| Crystal | Method | Result |
|---|---|---|
| oxygen on a monolayer of Re on Pd(111) at +4% strain | BEEF-vdW (Quantum ESPRESSO, free layers: 3, k points: 12, layers: 6) | E_ad of O at 1/4 ML coverage -4.00 eV; differential O chemisorption energy (1/4 → 1/2 ML) -3.71 eV |
| a-Ti₀.₃₃(Si,Ge)0.67/Si₀.₅Ge₀.₅ (contact sample 4, dopant: Se on Ge, plane 5, site 3, NN: 1 Ge, 3 Si) | r2SCAN (our DFT code, on VASP's structure, cells: 2) | dopant segregation energy referenced to the bulk -0.23 eV; shift in the Schottky barrier for electrons -0.624 eV |
| Bi hopping along Si⁰-Si³⁺-O at a Si(001)/SiO2 interface, model B (entry 5: Si-Si 2.34 Å, Si-O-Si 137°) at +0.4% strain | HSE06 | energy difference for the hop (final minus initial) 0.400 eV |
| silicon contacted by amorphous Ti₀.₅₀Si₀.₅₀ (sample 14) with Ga in place of Si at site 1 of plane 4 (4 neighboring Si atoms) | r²SCAN | extra volume due to the impurity atom -0.533 Å^3; post-dopant-removal residual energy -2e-05 eV; abs(ΔV) remaining after removal of the dopant 0.044 Å^3 |
| oxygen on Ir(111) at -2% strain | the mean of r2SCAN and BEEF-vdW | E_ad of O at 1/4 ML coverage -1.48 eV; differential O chemisorption energy (1/4 → 1/2 ML) -1.17 eV; differential O chemisorption energy (1/2 → 1 ML) 0.02 eV; change in surface work function upon adsorption of 1/4 ML 0.30 eV; O–surface stretching frequency at 1/4 ML 507 cm^-1; energy change ΔE for reversing the order of the top two layers beneath an oxygen adlayer 0.00 eV atom⁻¹ |
| chemisorbed oxygen on Pt(111) with +1% lattice strain | the mean of r2SCAN and BEEF-vdW | E_ad of O at 1/4 ML coverage -1.16 eV; change in surface work function upon adsorption of 1/4 ML 0.14 eV; energy change ΔE for reversing the order of the top two layers beneath an oxygen adlayer 0.00 eV atom⁻¹ |
| Si⁰–Si²⁺–O pathway for silicon migration (entry 7, Si–Si distance of 2.40 Å and Si–O–Si angle of 136°) in model A of the interface between (001) silicon and SiO₂ | HSE06 | formation energy with the atom's chemical potential taken in crystalline Si 3.24 eV; energy difference for the hop (final minus initial) -0.330 eV; migration energy 0.83 eV |
| single B hop via Si⁰-Si²⁺-O (Si(001)/SiO₂ interface, model B, entry #34, r(Si-Si) = 2.34 Å, θ(Si-O-Si) = 145°) | HSE06 (CP2K, on relaxed structures, arrangements: 3) | formation energy with the atom's chemical potential taken in crystalline Si 1.57 eV |
| phosphorus impurity in a cavity of the amorphous Ti₀.₅₀(Si,Ge)0.50 overlayer at its contact with the Si₀.₅Ge₀.₅ substrate (site 3, neighbouring 2 Ti, 2 Ge and 2 Si, sample 17) | r2SCAN (VASP, unrelaxed) | dopant segregation energy referenced to the bulk -0.18 eV; shift in the Schottky barrier for electrons 0.034 eV |
| silicon contacted by amorphous Co₀.₅₀Si₀.₅₀ (sample 4) with Sb in place of Si at site 1 of plane 2 (4 neighboring Si atoms) | a tunnelling model on HSE06 + SOC | log₁₀ of contact resistivity ρ_c in Ω-cm² -9.10 |
| substitutional Sn on Si site 1 (3 Ti and 3 Si neighbors) in layer 1 of the a-Ti₀.₅₀Si₀.₅₀/Si interface (sample 11) | HSE06 + SOC | dopant segregation energy referenced to the bulk -0.42 eV; shift in the Schottky barrier for electrons 0.011 eV |
| substitutional C on Si site 1 (3 Ge and 1 Si neighbors) in layer 3 of the a-Ti₀.₅₀(Si,Ge)0.50/Si₀.₅Ge₀.₅ interface (sample 17) | HSE06 + SOC | dopant segregation energy referenced to the bulk -0.03 eV; shift in the Schottky barrier for electrons -0.011 eV |